Simulation summary

We ran r2SCAN on Hf4In3Ti2 in C2/m and found that its In 5p orbital occupancy per atom is 2.4 and its In 5p-band center vs. EF (occupied states) is -2.63 eV.